Calculated properties

formula & space group & case & experiment & theory & result \\
\hline
hexagonal CeNiGe & P63/mmc, No. 194 & NSP calculation & - & r²SCAN & D_calc 7.84 g/cm^3; energy of cohesion 4.92 eV atom⁻¹ \\
Rh2PbSi & Pmmn & - & - & r²SCAN & D_calc 10.63 g/cm^3; formation energy with respect to competing phases 13 meV per atom; energy of cohesion 5.16 eV atom⁻¹; Fermi-level density of states 0.30 per eV per atom \\
cubic rubidium tetrafluoroborate & P-43m, No. 215 & - & - & r²SCAN & D_calc 2.99 g/cm^3; energy of cohesion 4.98 eV atom⁻¹ \\
D023-ZrGa3 & - & - & - & r²SCAN & D_calc 7.32 g/cm^3; formation energy with respect to competing phases -60 meV per atom; energy of cohesion 4.07 eV atom⁻¹; Fermi-level density of states 0.21 per eV per atom \\
orthorhombic sodium lanthanum titanate & Pmn21, No. 31 & - & - & r²SCAN & D_calc 5.09 g/cm^3; formation energy with respect to competing phases -1 meV per atom; energy of cohesion 6.46 eV atom⁻¹ \\
orthorhombic Mg2NbIr3Sb3 & Imm2, No. 44 & - & - & r²SCAN & D_calc 9.92 g/cm^3; formation energy with respect to competing phases 24 meV per atom; energy of cohesion 4.87 eV atom⁻¹; Fermi-level density of states 0.56 per eV per atom \\
monoclinic Cu3Mg2SbO6 & C2/m, No. 12 & - & - & r²SCAN & D_calc 5.34 g/cm^3; formation energy with respect to competing phases -23 meV per atom; energy of cohesion 4.59 eV atom⁻¹ \\
ZrNbCo2As2 & P21/m & - & - & r²SCAN & D_calc 8.64 g/cm^3; energy of cohesion 5.23 eV atom⁻¹; Fermi-level density of states 0.322 per eV per atom \\
orthorhombic BaThRu4B4 & F222, No. 22 & - & - & r²SCAN & D_calc 8.84 g/cm^3; formation energy with respect to competing phases 98 meV per atom; energy of cohesion 6.22 eV atom⁻¹; Fermi-level density of states 0.40 per eV per atom \\
triclinic GdIBrCl & P-1, No. 2 & - & - & r²SCAN+rVV10 & D_calc 4.48 g/cm^3; formation energy with respect to competing phases 36 meV per atom; energy of cohesion 4.23 eV atom⁻¹ \\
PbCuBr3 & Cmcm & - & - & r²SCAN+rVV10 & D_calc 6.27 g/cm^3; formation energy with respect to competing phases 46 meV per atom; energy of cohesion 3.06 eV atom⁻¹ \\
orthorhombic Rh2Cu & Pmmn, No. 59 & - & - & GGA-PBEsol & D_calc 11.54 g/cm^3; Fermi-level density of states 1.12 per eV per atom \\
YInF6 & P21/m & - & - & r²SCAN+rVV10 & D_calc 5.70 g/cm^3; formation energy with respect to competing phases 8 meV per atom; energy of cohesion 5.22 eV atom⁻¹ \\
tetragonal CsSc4Ru2Te & P4/nmm, No. 129 & - & - & GGA-PBE & D_calc 4.47 g/cm^3; formation energy with respect to competing phases 103 meV per atom; energy of cohesion 4.73 eV atom⁻¹; Fermi-level density of states 0.46 per eV per atom \\
tetragonal AcRhSi3 & I4mm, No. 107 & - & - & r²SCAN & D_calc 7.27 g/cm^3; energy of cohesion 5.38 eV atom⁻¹; Fermi-level density of states 0.344 per eV per atom \\
LaNi2B2 & I4/mmm & - & - & r²SCAN & D_calc 6.86 g/cm^3; formation energy with respect to competing phases 96 meV per atom; energy of cohesion 5.52 eV atom⁻¹; Fermi-level density of states 0.67 per eV per atom \\
orthorhombic NbPS & Immm, No. 71 & - & density 5.29 g/cm³ (powder) & GGA-PBE & D_calc 5.27 g/cm^3; formation energy with respect to competing phases 58 meV per atom; energy of cohesion 5.36 eV atom⁻¹; Fermi-level density of states 0.64 per eV per atom \\
trigonal Li2PbCl6 & P-31m, No. 162 & - & - & r²SCAN+rVV10 & D_calc 3.48 g/cm^3; formation energy with respect to competing phases 22 meV per atom; energy of cohesion 3.04 eV atom⁻¹ \\
cubic Pt2CuGa & Fm-3m, No. 225 & - & - & GGA-PBE & D_calc 15.12 g/cm^3; formation energy with respect to competing phases 56 meV per atom; energy of cohesion 4.72 eV atom⁻¹; Fermi-level density of states 0.49 per eV per atom \\
BaBr2·2H2O & P4/nmm & - & BaBr2(H2O)2 (monoclinic, C2/c): density 3.69 g/cm³ & r²SCAN & D_calc 3.81 g/cm^3; energy of cohesion 3.72 eV atom⁻¹ \\
SrPo(BO3)2 & R-3 & - & - & r²SCAN+rVV10 & D_calc 5.27 g/cm^3; energy of cohesion 5.80 eV atom⁻¹ \\
hexagonal titanium diselenide & P63mc, No. 186 & - & TiSe2 (hexagonal, P-3m1): density 5.26 g/cm³ & rev-vdW-DF2 & D_calc 5.20 g/cm^3; formation energy with respect to competing phases 9 meV per atom; Fermi-level density of states 0.33 per eV per atom \\
Rb2CuRhCl6 & P-3m1 & - & - & r²SCAN+rVV10 & D_calc 3.79 g/cm^3; formation energy with respect to competing phases 12 meV per atom; energy of cohesion 3.40 eV atom⁻¹ \\
orthorhombic magnesium silicon nitride & Pna21, No. 33 & - & density 3140 kg/m³, or 3.14 g/cm³ (ceramic, 300 K) & r²SCAN & D_calc 3.15 g/cm^3; formation energy with respect to competing phases -215 meV per atom; energy of cohesion 5.36 eV atom⁻¹ \\
PdBi2 & I4/mmm & - & density 11.87 g/cm³ (β, X-ray density) & r²SCAN+rVV10 & D_calc 11.79 g/cm^3; formation energy with respect to competing phases 49 meV per atom; energy of cohesion 3.35 eV atom⁻¹; Fermi-level density of states 0.42 per eV per atom \\
SnSiO4 & Cmcm & - & - & r²SCAN+rVV10 & D_calc 5.03 g/cm^3; formation energy with respect to competing phases 114 meV per atom; energy of cohesion 5.67 eV atom⁻¹ \\
Rb2ZnSnTe4 & I-42m & - & - & r²SCAN+rVV10 & D_calc 5.19 g/cm^3; formation energy with respect to competing phases -11 meV per atom; energy of cohesion 2.88 eV atom⁻¹ \\
tetragonal Nb3Au2 & I4/mmm, No. 139 & - & - & r²SCAN+rVV10 & D_calc 12.77 g/cm^3; formation energy with respect to competing phases -45 meV per atom; energy of cohesion 5.78 eV atom⁻¹; Fermi-level density of states 0.67 per eV per atom \\
SrSmAl6 & P-6m2 & - & - & r²SCAN & D_calc 3.79 g/cm^3; formation energy with respect to competing phases 67 meV per atom; Fermi-level density of states 0.40 per eV per atom \\
Rh3In2Ge5 & I4/mmm & - & - & r²SCAN & D_calc 8.55 g/cm^3; formation energy with respect to competing phases -3 meV per atom; energy of cohesion 4.42 eV atom⁻¹; Fermi-level density of states 0.25 per eV per atom \\
tetragonal PrNiAs2 & P4/nmm, No. 129 & - & - & r²SCAN & D_calc 7.30 g/cm^3; Fermi-level density of states 0.801 per eV per atom \\
tetragonal CdGeSe3 & I-42d, No. 122 & - & - & r²SCAN+rVV10 & D_calc 5.11 g/cm^3; formation energy with respect to competing phases 20 meV per atom; energy of cohesion 3.16 eV atom⁻¹ \\